DFT results

When trigonal Zr3SSe5 in P3m1 (under 2 GPa) is calculated with HSE06+D3(BJ), the volume per atom is 22 Å^3/atom.
We ran r2SCAN on monoclinic ZrPt2S6 in C2/m (remark: doubtful: it includes the strain energy of another functional's geometry) and found that its formation energy is -0.9 eV per atom.